{"formula": "CH2C(CH2)CHO adsorbed on the Ru(10-11) surface", "xc": "rev-vdW-DF2", "Bader net charge Q_ads [e]": -0.91, "ΔΦ upon adsorption (1 adsorbate per 0.93 nm²) [eV]": -0.58, "highest adsorbate normal-mode frequency (harmonic approximation) [cm⁻¹]": 3056}
{"formula": "Br-precovered Mo(110) (5.3 Br per nm²) with adsorbed CH3CH2O", "case": "in-plane cell area 1.12 nm²", "xc": "rev-vdW-DF2", "remark": "the layer rearranges into a higher form than its reference, and a lower one may exist", "Bader net charge Q_ads [e]": -0.60, "adsorption-induced work function shift Δφ [eV]": -0.39, "highest adsorbate normal-mode frequency (harmonic approximation) [cm⁻¹]": 3020}